r2SCAN+U predicts that SrNi2F8 (C2) has a Pugh's ratio B/G of 1.70, a P-wave velocity VP of 4.52 km s⁻¹, a transverse wave speed cT of 2.60 km s⁻¹, an average elastic wave velocity vm of 2.88 km s⁻¹, a Debye temperature TD of 367 K and a minimum lattice thermal conductivity of 0.99 W m-1 K-1.
r2SCAN+U gives MnV5P6O24 (P1) a Pugh's ratio B/G of 3.30, a P-wave velocity VP of 7.35 km s⁻¹, a transverse wave speed cT of 3.41 km s⁻¹, an average elastic wave velocity vm of 3.84 km s⁻¹, a Debye temperature TD of 500 K and a minimum lattice thermal conductivity of 1.5 W m-1 K-1.
r²SCAN gives Zr2BiO2 (I4/mmm) (remark: metallic, and in good metals electrons carry most of the heat) a Pugh's ratio B/G of 1.98, a P-wave velocity VP of 5.25 km s⁻¹, a transverse wave speed cT of 2.89 km s⁻¹, an average elastic wave velocity vm of 3.22 km s⁻¹, a Debye temperature TD of 378 K and a minimum lattice thermal conductivity of 0.95 W m-1 K-1.
r²SCAN gives AgSO3F (P2_1) a Pugh's ratio B/G of 3.72, a P-wave velocity VP of 3.23 km s⁻¹, a transverse wave speed cT of 1.44 km s⁻¹, an average elastic wave velocity vm of 1.62 km s⁻¹, a Debye temperature TD of 201 K and a minimum lattice thermal conductivity of 0.59 W m-1 K-1.
r²SCAN predicts that Au5Ag2Pt2 (P-1) (remark: metallic, and in good metals electrons carry most of the heat) has a Pugh's ratio B/G of 4.80, a P-wave velocity VP of 3.47 km s⁻¹, a transverse wave speed cT of 1.40 km s⁻¹, an average elastic wave velocity vm of 1.59 km s⁻¹, a Debye temperature TD of 184 K and a minimum lattice thermal conductivity of 0.53 W m-1 K-1.
r²SCAN predicts that InAuTi4 (Cmmm) (remark: metallic, and in good metals electrons carry most of the heat) has a Pugh's ratio B/G of 2.71, a P-wave velocity VP of 4.83 km s⁻¹, a transverse wave speed cT of 2.40 km s⁻¹, an average elastic wave velocity vm of 2.69 km s⁻¹, a Debye temperature TD of 308 K and a minimum lattice thermal conductivity of 0.79 W m-1 K-1.
r²SCAN gives AlPd6Y12 (Im-3) (remark: metallic, and in good metals electrons carry most of the heat) a Pugh's ratio B/G of 2.57, a P-wave velocity VP of 4.04 km s⁻¹, a transverse wave speed cT of 2.04 km s⁻¹, an average elastic wave velocity vm of 2.29 km s⁻¹, a Debye temperature TD of 231 K and a minimum lattice thermal conductivity of 0.52 W m-1 K-1.
r²SCAN gives ZnIr5 (P4/mmm) (remark: metallic, and in good metals electrons carry most of the heat) a Pugh's ratio B/G of 1.91, a P-wave velocity VP of 5.06 km s⁻¹, a transverse wave speed cT of 2.81 km s⁻¹, an average elastic wave velocity vm of 3.13 km s⁻¹, a Debye temperature TD of 385 K and a minimum lattice thermal conductivity of 1.0 W m-1 K-1.
r²SCAN gives AuNd2P3 (Pnma) (remark: metallic, and in good metals electrons carry most of the heat) a Pugh's ratio B/G of 1.93, a P-wave velocity VP of 4.29 km s⁻¹, a transverse wave speed cT of 2.38 km s⁻¹, an average elastic wave velocity vm of 2.65 km s⁻¹, a Debye temperature TD of 281 K and a minimum lattice thermal conductivity of 0.64 W m-1 K-1.
r2SCAN+rVV10 gives Ag3Dy2CsTe5 (Cmcm) a Pugh's ratio B/G of 1.96, a P-wave velocity VP of 3.06 km s⁻¹, a transverse wave speed cT of 1.69 km s⁻¹, an average elastic wave velocity vm of 1.88 km s⁻¹, a Debye temperature TD of 179 K and a minimum lattice thermal conductivity of 0.36 W m-1 K-1.
r2SCAN+rVV10 gives AuBa2O2Br (R-3m) a Pugh's ratio B/G of 3.40, a P-wave velocity VP of 3.30 km s⁻¹, a transverse wave speed cT of 1.52 km s⁻¹, an average elastic wave velocity vm of 1.71 km s⁻¹, a Debye temperature TD of 171 K and a minimum lattice thermal conductivity of 0.40 W m-1 K-1.
r²SCAN predicts that CrLa6Ge2S14 (P1) has a Pugh's ratio B/G of 1.95, a P-wave velocity VP of 4.86 km s⁻¹, a transverse wave speed cT of 2.68 km s⁻¹, an average elastic wave velocity vm of 2.99 km s⁻¹, a Debye temperature TD of 310 K and a minimum lattice thermal conductivity of 0.69 W m-1 K-1.
r²SCAN predicts that Pd3Ta2S8 (Pbam) has a Pugh's ratio B/G of 1.32, a P-wave velocity VP of 3.12 km s⁻¹, a transverse wave speed cT of 1.91 km s⁻¹, an average elastic wave velocity vm of 2.11 km s⁻¹, a Debye temperature TD of 228 K and a minimum lattice thermal conductivity of 0.51 W m-1 K-1.
r²SCAN gives Au6Ca2Si3 (P-62m) (remark: metallic, and in good metals electrons carry most of the heat) a Pugh's ratio B/G of 3.30, a P-wave velocity VP of 3.56 km s⁻¹, a transverse wave speed cT of 1.65 km s⁻¹, an average elastic wave velocity vm of 1.86 km s⁻¹, a Debye temperature TD of 205 K and a minimum lattice thermal conductivity of 0.52 W m-1 K-1.
r²SCAN gives Y4N2SeS2 (C2/m) a Pugh's ratio B/G of 1.78, a P-wave velocity VP of 5.63 km s⁻¹, a transverse wave speed cT of 3.19 km s⁻¹, an average elastic wave velocity vm of 3.54 km s⁻¹, a Debye temperature TD of 377 K and a minimum lattice thermal conductivity of 0.85 W m-1 K-1.
r²SCAN gives Cr9W4 (R-3m) (remark: metallic, and in good metals electrons carry most of the heat) a Pugh's ratio B/G of 2.52, a P-wave velocity VP of 5.85 km s⁻¹, a transverse wave speed cT of 2.98 km s⁻¹, an average elastic wave velocity vm of 3.34 km s⁻¹, a Debye temperature TD of 423 K and a minimum lattice thermal conductivity of 1.2 W m-1 K-1.